Ta3Ru (Pm-3n, no. 223) | r2SCAN | nearest neighbours (Ta–Ta) 2.57 Å | nearest neighbours (Ta–Ru) 2.87 Å
Y2ScAu3 (P4/mmm, no. 123) | r2SCAN | width of hyperbolic range 0.00 eV | mean interband ε2 from 800 to 2500 nm 28